Calculated properties

## ordered Cd₀.₅Zn₀.₅Se [Cm], -0.8% biaxial strain in the (001) plane
GGA-PBEsol results
V/N: 25.0 Å3/atom